formula & symmetry & case & method & result & experiment \\
\hline
cubic iron cobalt germanide (Fe$_{12}$CoGe$_{3}$) & Pm$\bar{3}$m, No. 221 & - & r2SCAN & G 31 GPa; modulus of elasticity in tension 89 GPa & - \\
trigonal strontium bismuth oxide (SrBi$_{2}$O$_{6}$) & P$\bar{3}$1m, No. 162 & - & HSE06 & computed direct band gap 3.05 eV; D$_{calc}$ 6.97 g/cm3; energy above the convex hull of competing phases 24 meV atom⁻¹ & - \\
orthorhombic calcium nickel germanide (CaNiGe) & Pnma, No. 62 & - & r2SCAN & lowest formation energy of an A$_{B}$ + B$_{A}$ antisite defect pair 1.41 eV & - \\
rhombohedral bismuth scandium sulfide (Bi$_{3}$ScS$_{6}$) & R$\bar{3}$, No. 148 & (21$\bar{3}$4) facet & r2SCAN+rVV10 & surface energy σ 0.5 J m-2 & - \\
tetragonal Cu$_{2}$GeSe$_{4}$ & I$\bar{4}$2m, No. 121 & - & r2SCAN & net spin moment 0.0 μB/atom & - \\
monoclinic Sr$_{2}$Si$_{5}$N$_{8}$ & Cc, No. 9 & - & HSE06 & computed direct band gap 4.85 eV; bandgap calculated with spin–orbit coupling (SOC) 4.55 eV & Sr2Si5N8 (Pmn21): optical gap = 4.4 eV (approximate, reflection spectrum) \\
D019 Al$_{3}$La & - & - & r2SCAN & net spin moment 0.0 μB/atom & - \\
triclinic SrNi$_{2}$P$_{2}$O$_{8}$ & P$\bar{1}$, No. 2 & neutral $\mathrm{V_{O}}$, μ_O at the O-rich limit & r2SCAN+U & ΔE$_{f}$ 4.7 eV & - \\